Calculated properties

Compound; Space group; System; Functional; net magnetic moment μ [μB per atom]
cubic Cr4AlCuS8; F-43m; at 8 GPa; SCAN; 0.86